DFT results

Mg3In2Ge3 (space group Pnma); DFT (PBEsol); cell volume per atom 22 A^3/atom
orthorhombic GeNiY (space group No. 62); r2SCAN meta-GGA; B0 112 GPa
tetragonal La₃Tb (space group No. 139); r2SCAN meta-GGA; crystallographic density Dx 6.65 g/cm3; N(EF) 1.68 per eV per atom
orthorhombic O₃SnTl₂ (space group No. 62); HSE06 hybrid DFT; computed minimum direct band gap 1.99 eV; computed Eg^SOC 1.91 eV
tetragonal F₆HgMg₂ (space group No. 136); r2SCAN+rVV10; total magnetic moment per atom 0.0 μB/atom
hexagonal antiperovskite Ba₃BiN, neutral point defect v_N; r2SCAN+rVV10; total magnetic moment difference (cell with one vacancy minus perfect cell) 0.00 μ_B
triclinic O₃₂SbSi₇Sr₁₆(010) (space group No. 1); r2SCAN meta-GGA; surface formation energy 0.8 J m-2
tetragonal Ba₃F₁₂Sc₂ (space group No. 127); r2SCAN+rVV10; crystallographic density Dx 4.92 g/cm3; ΔE vs. competing phases -46 meV atom⁻¹; cohesive energy per atom 5.85 eV per atom
monoclinic Bi₃S₂Se₂ (space group No. 12); r2SCAN+rVV10; crystallographic density Dx 6.87 g/cm3; ΔE vs. competing phases 134 meV atom⁻¹; cohesive energy per atom 3.03 eV per atom; N(EF) 0.39 per eV per atom
rhombohedral AsSe₃Tl₃ (space group No. 160); r2SCAN meta-GGA; optical dielectric constant calculated with r2SCAN 10.55
ReAs4 (space group P-1); r2SCAN meta-GGA; crystallographic density Dx 8.27 g/cm3; ΔE vs. competing phases 19 meV atom⁻¹; cohesive energy per atom 3.86 eV per atom
BaMoO3 (space group P4/mmm); r2SCAN+U; maximum atomic magnetic moment μ_max 1.05 μ_B; μ_0M_s 0.00 T; Fermi-level spin polarization magnitude 0.00 %; energy of the lowest non-ferromagnetic order relative to the ferromagnetic state -113.5 meV per magnetic atom